Al$_{2}$SSe$_{2}$ in No. 109, Te atom occupying a S lattice site, 1-in-6 replacement by HSE06 → calculated largest E$_{g}$ near the Fermi energy 3.322 eV, calculated HOMO-LUMO gap 3.322 eV
Ga$_{6}$NP$_{5}$ in No. 21, neutral Cu at an interstitial site, 24-atom supercell by HSE06 → calculated largest E$_{g}$ near the Fermi energy 1.216 eV, calculated HOMO-LUMO gap 0.000 eV
AlWO$_{4}$ in No. 12, B atom occupying an O lattice site (site 2 of 3), 1-in-24 replacement by HSE06 → calculated largest E$_{g}$ near the Fermi energy 1.550 eV, calculated HOMO-LUMO gap 1.550 eV, M$_{tot}$ per cell 1 Bohr magnetons, max. atomic spin moment m$_{s}$ 0.497 Bohr magnetons
Zn$_{5}$CdSeTe$_{5}$ in No. 8, neutral vacancy on the Te sublattice (site 2 of 5), 36-atom supercell by revPBE0 (remark: doubtful: the step to a band edge, which was taken from another method's bands, may not hold here) → calculated largest E$_{g}$ near the Fermi energy 2.727 eV, calculated HOMO-LUMO gap 2.727 eV
V$_{2}$Ca$_{3}$O$_{8}$ in No. 12, Sb atom occupying a vanadium lattice site, 1-in-8 replacement by DD-r2SCANH → calculated largest E$_{g}$ near the Fermi energy 6.495 eV, calculated HOMO-LUMO gap 6.495 eV [experiment: undoped V2Ca3O8 (R3c): optical gap = 3.5 eV (fundamental absorption boundary, optical absorption)]
Cs2CdNiF6 in Fm-3m, Ga substituting for Cd, 1 in 4 by r²SCAN (remark: not the ground state) → calculated largest E$_{g}$ near the Fermi energy 1.915 eV, calculated HOMO-LUMO gap 0.000 eV
YSr$_{2}$SbO$_{6}$ in No. 148, Hf atom occupying an Y lattice site, 14.3% Hf substitution by SG4 → calculated largest E$_{g}$ near the Fermi energy 3.728 eV, calculated HOMO-LUMO gap 0.000 eV
CaBiO2I in Cmcm, F substituting for O, 1 in 12 by LDA → calculated largest E$_{g}$ near the Fermi energy 2.140 eV, calculated HOMO-LUMO gap 0.000 eV